First-principles data

Within DFT (PBEsol), Mn₂Fe₃Pt₃Ni₄ (Pm) is found to have a D(E) averaged from about 0.4 eV below to about 0.4 eV above E_F of 1.198 states/eV per atom, an electron spin polarization in an energy window around E_F of -5.52 %, a maximum spin magnetic moment on a single atom of 3.115 μB and an E_mix (ref. Fe₅Pt₃Ni₄ and Mn₅Pt₃Ni₄, both Pm) of -7.004 meV per atom.